First-principles data

## amorphous In-Ga oxide (In:Ga = 1:5), interstitial H (charge +1)
r2SCAN meta-GGA results
remark: not checked against measurements; a learned potential made the glass; without the cell's charged background, about 0.2 eV higher per unit of positive charge; with the core hole its sign may differ; some sites include a lasting rearrangement of the glass
initial-state ΔE$_B$(O 1s) (mean for non-hydroxyl O within 4 Å of the defect, referenced to the same atoms in the defect-free cell, averaged over 8 sites): 0.14 eV
initial-state ΔE$_B$(O 1s) (mean for non-hydroxyl O within 4 Å of the defect, referenced to the same atoms in the defect-free cell, lowest of 8 sites): 0.07 eV
ΔBE(O 1s) (initial state, with defect minus without for the same atoms, mean over non-OH O at r ≤ 4 Å from the defect, max over 8 sites): 0.23 eV

## gallium (Cmce), r2SCAN structure, axes a < c < b
r2SCAN meta-GGA results
specific Sharvin conductance, (001) plane: 0.338 ×10¹⁵ S/m²
specific Sharvin conductance, (100) plane: 0.577 ×10¹⁵ S/m²
specific Sharvin conductance, (010) plane: 0.191 ×10¹⁵ S/m²
specific Sharvin conductance, (110) plane: 0.519 ×10¹⁵ S/m²
specific Sharvin conductance, (101) plane: 0.484 ×10¹⁵ S/m²
specific Sharvin conductance, (011) plane: 0.307 ×10¹⁵ S/m²

## amorphous In-Ga-Zn oxide (In:Ga:Zn = 1:2:1), H atom (of a hydroxyl; nearest O at 1.008 and 1.52 Å; its O has Ga at 1.85 Å (which has 4 O), Zn at 1.95 Å (4 O)) at interstitial H (charge -1; as a hydroxyl; nearest metals Zn at 2.4 Å, Ga at 2.5 Å, Zn at 2.6 Å, Ga at 2.7 Å and Zn at 2.7 Å)
LAK on r²SCAN geometries results
remark: such values missed their lab check, which had only other elements; a learned potential made the glass; it may ionize in a larger cell; metals trap two of the electrons, and in HSE06 such forms are almost never as stable as charge +1
nuclear quadrupole coupling constant C_Q of ²H: 0.170 MHz
EFG tensor asymmetry: 0.10

## a free-standing (001) film of 8 cation layers cut from polar orthorhombic (Pca21) ZrO2, polar axis c, in-plane lattice relaxed, with areas as cut, bare, faces named by its polarization as cut
r²SCAN+rVV10 results
remark: not checked against measurements; the film left that phase as it relaxed, and what it became depends on the search
mean d(M–O_2c) at the P⁻ surface: 2.01 Å
average partial charge (Bader) of O with cation coordination number 2 at the negative polar surface: -1.26 e
mean d(M–O_3c) at the P⁻ surface: 2.08 Å
average partial charge (Bader) of O with cation coordination number 3 at the negative polar surface: -1.31 e
mean d(M–O_4c) at the P⁻ surface: 2.23 Å
average partial charge (Bader) of O with cation coordination number 4 at the negative polar surface: -1.38 e